gaseous GeF(OH), name: fluoro(hydroxo)germanium
functional: ωB97X-D3(BJ)
Hirshfeld charge on Ge: 0.45 e
Hirshfeld charge on F: -0.28 e
Hirshfeld charge of the hydroxo ligand: -0.17 e